Simulation summary

1. CH₂CHCH on the (100) surface of rhodium: RPBE//rev-vdW-DF2 (remark: the same calculation in rev-vdW-DF2 missed its lab check) formation energy (against CH4(g) and H2(g)) 3.18 eV
2. amorphous oxide of In and Ga in the atomic ratio 1:5, O atom (bonded to 4 Ga at 1.83 to 2.23 Å), defect-free, melt-quenched sample 5: r²SCAN (remark: such values missed their lab check; a learned potential made the glass) quadrupole coupling C_Q of ¹⁷O -4.65 MHz, field-gradient asymmetry η 0.60
3. C-for-Si substitution at the Σ9 (221)[11̄0] STGB of fluorite-structured CoSi₂, boundary loaded with 2.36 solute atoms per nm²: r2SCAN + Landauer transport (remark: this method missed its lab check on pure metals' clean boundaries; may not be converged) specific resistance added to the clean boundary's 0.56 fΩ m², specific resistance 2.54 fΩ m², mean electron reflection probability 67.3 %, Landauer conductance per area 0.2654 ×10¹⁵ S/m²
4. rutile GeO2 (space group P42/mnm), Ga on Ge's site next to Si on Ge's site, charge +1, spin 1, about Cs symmetry, nucleus: O with 3 Ge at 1.89 to 1.90 Å, 2.64 Å from the atom with the most spin, mean of 2 alike: DD-PBE0 on HSE06 geometries isotropic ¹⁷O hyperfine coupling a -2.01 MHz, axial ¹⁷O hyperfine coupling b (A∥ = a + 2b) -2.75 MHz, quadrupole coupling eQVzz/h of ¹⁷O 7.75 MHz, net spin on the atom (in its Voronoi cell) 0.028 electrons
5. individual Al adatom on Cu(110) at +1.5% (tensile) in-plane biaxial strain: RPBE (remark: the same calculation in r2SCAN+rVV10 missed its lab check on metal adatoms) adsorption energy from the free atom (negative if bound) -3.321 eV
6. 4H-SiC, C-on-Si antisite defect complexed with a vanadium dopant on a Si site, 4H polytype, charge 0, spin 1/2, on the quasi-cubic site of Si and the quasi-cubic site of Si, about C1 symmetry, nucleus: V with 4 C at 1.96 to 1.99 Å, part of the defect and with the most spin: HSE net spin on the atom (in its Voronoi cell) 1.025 electrons, net s spin on the atom (in its PAW sphere) 0.010 electrons, net d spin on the atom (in its PAW sphere) 0.993 electrons
7. dimer-reconstructed (100) face of Si₀.₅Ge₀.₅ with OH bound to each dimer's silicon atom and H to its germanium partner, alternating sides along the row, etch step (*Ge)2(*GeH)Si(OH) + HF(g) + H2O(g) → (*Ge)(*GeH)SiF(OH) + *GeH + H2O(g) (HF breaking the Si-Ge back bond, with H2O as the proton's relay), Si site with initial bond lengths Si-O 1.66 Å and Si-Ge 2.39, 2.39, 2.46 Å, breaking the 2.39 Å bond, 1.22 nm² cell: HSE06-D3(BJ)//r2SCAN+rVV10 (remark: r2SCAN+rVV10 missed its lab check on barriers; a lower path may exist; one random arrangement of the alloy) activation barrier (from the adsorbed state) 1.83 eV, transition-state energy (relative to the separated reactants) 0.65 eV, reverse barrier (from the adsorbed products) 1.71 eV
8. pristine Mo(110) slab, band of the Al-C stretch of CH3 bonded to Al (mixed with the rock of CH3 bonded to Al; one mode per cell) at the reacting site after the step AlMe2(OiPr) → AlMe(OiPr)* + Me*, 1.1 nm² per periodic cell: GGA-PBEsol (remark: such values missed their lab check in r2SCAN+rVV10; the product may have lower forms) harmonic wavenumber 623 cm-1
9. zincite (ZnO), Rh dopant on a Zn site, charge state 0, 3 unpaired spins, isotropic average: PBEsol (partly with r2SCAN force constants) + T-matrix and Boltzmann transport (remark: the same calculation in r2SCAN missed its lab check; leaves out scattering by the defect's spin or reorientation) lattice thermal conductivity at 300 K (1e17 defects/cm³) 46.3 W/(m K), lattice thermal conductivity at 300 K (1e18 defects/cm³) 45.5 W/(m K), lattice thermal conductivity at 300 K (1e19 defects/cm³) 41.1 W/(m K), lattice thermal conductivity at 300 K (1e20 defects/cm³) 28.5 W/(m K), lattice thermal conductivity at 300 K (1e21 defects/cm³) 12.0 W/(m K)
10. orthorhombic Hf₀.₅Zr₀.₅O₂(100) slab supported on non-crystalline SiO₂, added Al atom (bonded to 5 O at 1.81 to 1.88 Å; 2.0 Å into the orthorhombic Hf0.5Zr0.5O2 from the interface) at an O vacancy with 2 Al in place of Zr and Hf beside it (charge -2; 0.8 Å into the orthorhombic Hf0.5Zr0.5O2 from the interface) in a stack: HSE06 ΔSCF (remark: atoms' shifts narrowly missed their lab check; one small model of the interface; the alloy is an ordered stand-in; includes a wider rearrangement of the stack; atoms move off their sites) core-level Al 2p binding energy (from the valence band maximum of orthorhombic Hf0.5Zr0.5O2, calibrated to one measured line) 71.39 eV
11. ordered Hf₀.₅Zr₀.₅O₂ (space group Pc, monoclinic), C dopant on an O site complexed with an Y dopant on a Zr site, alloy with ordered site occupancies, energetically preferred defect structure taken separately for each charge: DD-r2SCAN (remark: not checked against measurements) relaxation volume (charge +2, Fermi level at the valence band top) 12.0 Å³, relaxation volume (charge +2, Fermi level at the conduction band bottom) 16.3 Å³
12. RuAl (space group Pm3̄m, cubic), V_Al–I complex: r2SCAN+rVV10 on rescaled r2SCAN geometries (remark: not checked against measurements; the lowest interstitial has a host atom off its site, which may take a high barrier to reach; the small cell strains the interstitial, raising its energy; the lone vacancy reconstructs, with one Ru atom moved from its own site to a site of Al) log10 of the vacancies per host atom needed to trap half of the I (100 °C) -119.1, log10 of the vacancies per host atom needed to trap half of the I (400 °C) -65.1, log10 of the vacancies per host atom needed to trap half of the I (800 °C) -40.1
13. aqueous [VOF(OH)₂(H₂O)]⁻ ion, distorted trigonal bipyramidal, doublet: ωB97M-V/SMD//B3LYP-D4 with no outer waters spin population on V 1.07
14. α-Al₂O₃ (11̄02) surface without adsorbates, etch step *AlCl2 + HCl(g) → *AlCl2-Cl + H (on 1 Cl) (HCl splitting its H-Cl bond; once the site has reacted with 2 HCl), A_cell = 1.22 nm²: HSE06-D3(BJ)//r2SCAN+rVV10 (remark: not checked against measurements) adsorption energy before reaction (negative if bound) -0.72 eV
15. tetragonal SrTiO3 (space group I4/mcm), Re on Ti's site, net spin 0 μB at charge +3 and 1 μB at charge +2: HISS + one-dimensional multiphonon theory with HSE06 coupling (remark: depends on the cell's size; may include a distortion of the host itself; depends on where the coupling is taken; such values missed their lab check badly, and real capture can be far faster) direct multiphonon capture cross-section at 300 K (hole capture at charge +2) 2.6e-20 cm²
16. monoclinic (P21/c) HfO2 with C on 1.56% of the anion sites and compensating vacancies on 1.56% of the O sites, stress-free, Hf32CO62 cell: HSE06 on r2SCAN+rVV10 geometries (remark: not checked against measurements) energy relative to the polar Pca21 phase -81.9 meV per formula unit
17. In-Ga-Zn oxide (amorphous, 2:1:1 metal atomic ratio), O atom (bonded to 2 In and 2 Zn at 1.93 to 2.20 Å), defect-free, melt-quenched sample 8: r²SCAN (remark: such values missed their lab check; a learned potential made the glass; the sign means little, as η is near 1) quadrupole coupling C_Q of ¹⁷O -0.63 MHz, field-gradient asymmetry η 0.91
18. a-InGaZnO₄ (low density, 5.24 g/cc), O atom (neighbours Ga at 1.85 Å (which has 5 O), Zn at 1.85 Å (4 O), In at 2.11 Å (5 O)), quenched structure 7, no defects, broadening of 1 eV, energy axis shifted so the ZnO peak matches experiment: r2SCAN with half a core hole (remark: not checked against measurements; a learned potential made the glass) peak cross-section of the O K-edge absorption (1st of 2 peaks) 1.41 Mb, peak cross-section of the O K-edge absorption (2nd of 2 peaks) 0.41 Mb
19. gaseous PtMe(cod), name: (1,5-cyclooctadiene)(methyl)platinum: G0W0@ωB97X-D3(BJ)//ωB97X-D3(BJ) (remark: not checked against measurements) binding energy of occupied level 7 (counted from the highest, with levels of like energy grouped) 9.1 eV, binding energy of occupied level 8 (counted from the highest, with levels of like energy grouped) 10.5 eV, binding energy of occupied level 9 (counted from the highest, with levels of like energy grouped) 11.1 eV, binding energy of occupied level 10 (counted from the highest, with levels of like energy grouped) 11.3 eV, binding energy of occupied level 11 (counted from the highest, with levels of like energy grouped) 11.8 eV, binding energy of occupied level 12 (counted from the highest, with levels of like energy grouped) 12.7 eV
20. amorphous oxide of In and Zn in the atomic ratio 2:1, In atom (bonded to 5 O; 2.45 Å from the defect) at an O vacancy (charge 0; the missing O was bonded to 3 In and 1 Zn; nearest metals Zn at 1.8 Å, In at 1.8 Å, In at 2.5 Å, In at 2.7 Å and Zn at 3.8 Å): HSE06 on r2SCAN geometries (remark: such values missed their lab check, which had only other elements; a learned potential made the glass; the sign means little, as η is near 1) quadrupole coupling C_Q of ¹¹⁵In -297 MHz
21. bare hexagonal La2O3(0001), ordered monolayer of the carboxylic acid C5H10O2 (R-COOH → RCOO* + H*, R = butyl, H* on a surface anion), 4.99 molecules per nm², 2 per cell: rev-vdW-DF2 (remark: includes a rearrangement of the surface) number of gauche bonds in the tails 0 per cell, mean number of bonds to the surface 4 per molecule, mean bond length from the molecule's O to the surface's La 2.70 Å
22. cubic Y2O3 (space group Ia-3), Fe on Y's site, on the Y site with 6 O neighbours at a mean 2.28 Å, net spin 5 μB at charge 0 and 4 μB at charge -1: r2SCAN + one-dimensional multiphonon theory with HSE06 coupling (remark: the host also self-traps holes; other routes probably dominate; depends on where the coupling is taken; such values missed their lab check badly, and real capture can be far faster) direct multiphonon capture cross-section at 300 K (hole capture at charge -1) 1.1e-21 cm²
23. surface step Si₃H₈(ads) → SiH₃SiH₂(ads) + SiH₃(ads) on Co/Si-terminated CoSi(100) with a preadsorbed CO coverage of 3.4 nm⁻², slab cell with a surface area of 1.17 nm²: r2SCAN+rVV10//rev-vdW-DF2 (remark: the same calculation in rev-vdW-DF2 missed its lab check on clean surfaces' barriers; it may split as it lands; the barrier may be too low, as DFT didn't follow the whole path; the slab's lower magnetic state isn't used) activation barrier from the adsorbed reactant 0.71 eV
24. hydroxylated anatase TiO₂(001) at a terminal OH coverage of 4.7 nm⁻², O atom (in C2H5O; bonded to C, and to Ti of the surface; accepting an H bond from O) of the adsorbed product of the step OH* + EtOH → OEt* + H2O, at a coverage of 0.78/nm²: PBEsol ΔSCF on r2SCAN+rVV10 geometries (remark: not checked against measurements; the real surface's full reconstruction is left out; the product may have lower forms) core-level O 1s binding-energy shift (relative to O bonded to H and C in gaseous EtOH) -1.93 eV
25. the gas-phase protolysis Ga(C2H5)3 + CH3C(O)OH → Ga(CH3C(O)O)(C2H5)2 + C2H6: PBE0-D3(BJ)//ωB97X-D3(BJ) reaction enthalpy at 298 K -163.0 kJ/mol
26. wet-etch step in which H₃PO₄(aq) cleaves the Ga-O bond of Ga(OH)₂(H₂O)-OSn(OH)₃ (a cluster standing in for IGZO, ITO or another oxide of In, Ga, Zn or Sn), 3 extra explicit H2O, [etchant] = 1 M, incoming ligand coordinates to the metal first: ωB97M-V/C-PCM//B3LYP-D4 (remark: this method missed its lab check; rough, as its top isn't a saddle; the metal has fewer neighbors than in many solids, so may react far more easily than its film; the metal may hold too few waters; ωB97M-V's barriers on metals are below measured ones; forms with a further bridge, which can be much lower, were left out) Gibbs energy barrier at 25 °C (largest rise from the reactants or any minimum reached first) 35.0 kJ/mol, log10 of the Eyring rate per bond in s⁻¹ (25 °C, 1 mol/L of etchant) 6.7
27. amorphous oxide of In and Ga in the atomic ratio 1:2, O atom (neighbours Ga at 1.84 Å (which has 4 O), Ga at 1.91 Å (5 O), Ga at 1.93 Å (3 O); 2.57 Å from the defect) at an O vacancy with one H 2.4 Å away (charge 0; as H on metal; the missing O was bonded to 2 In and 1 Ga; the metals nearest to the vacant site are Ga at 1.7 Å, In at 2.0 Å, In at 2.6 Å, In at 3.1 Å and Ga at 3.5 Å): LAK on r2SCAN geometries (remark: not checked against measurements; a learned potential made the glass; this form is never the stable one in HSE06) isotropic ¹⁷O hyperfine coupling -63.2 MHz, principal ¹⁷O hyperfine value (smallest in size) -53.4 MHz, principal ¹⁷O hyperfine value (middle in size) -53.6 MHz, principal ¹⁷O hyperfine value (largest in size) -82.6 MHz
28. wurtzite AlN, Ge dopant on an Al site complexed with a N vacancy, N↑ − N↓ equivalent to 0 μB at q = 0 and 1 μB at q = -1, higher-lying local minimum at q = 0: HISS (remark: one charge is never the lowest (negative U); from an extrapolated curve; such barriers missed their lab check, and real ones can be far lower) classical capture barrier from the configuration-coordinate curves (electron capture at charge 0) 0.07 eV
29. glassy In₂O₃, O atom (bonded to 4 In; to 3 In without the defect; 2.65 Å from the defect) at interstitial H (charge -1; as H on metal; nearest metals In at 1.8 Å, In at 2.0 Å, In at 2.9 Å, In at 3.1 Å and In at 3.1 Å): r²SCAN (remark: such values missed their lab check; a learned potential made the glass; usually not the lowest form at this charge; includes a lasting rearrangement of the glass) quadrupole coupling C_Q of ¹⁷O 1.96 MHz, field-gradient asymmetry η 0.70
30. near-interface V_Ga for Si₃N₄ on polar-face Al₀.₂₅Ga₀.₇₅N, Al₀.₂₅Ga₀.₇₅N side of interface 1 (metal face (0001), against Si₃N₄), 5.8 Å deep, coordinated by 4 N: HSE (remark: one site in one model; this method missed its lab check) transition level above valence band of amorphous Si3N4 (-1/-2) 1.13 eV, transition level below conduction band of amorphous Si3N4 (-1/-2) 3.32 eV, transition level above valence band of Al0.25Ga0.75N (-2/-3) 2.44 eV, transition level below conduction band of Al0.25Ga0.75N (-2/-3) 1.28 eV, transition level above valence band of amorphous Si3N4 (-2/-3) 1.62 eV, transition level below conduction band of amorphous Si3N4 (-2/-3) 2.83 eV
31. interstitial Cu solute atom in organically modified silicate glass (SiCOH) with two methyl groups to every three Si, 0 charge state, average over supercells: r2SCAN+rVV10 on r2SCAN geometries (remark: not checked against measurements; the glass is a bond-switching model; charge or spin leaves the guest in some cells; a lower path may be missing) barrier to migrate 10 Å from its lowest site 1.03 eV
32. α-quartz SiO₂ (space group P3₂21, trigonal), S dopant on an O site complexed with a Sn dopant on a Si site, lowest-energy configuration for each charge state: HSE (remark: not checked against measurements) transition level above valence band (0/-1) 6.06 eV, pressure coefficient of the transition level's height above the valence band (0/-1) 67 meV/GPa, pressure coefficient of the transition level's depth below the conduction band (0/-1) 38 meV/GPa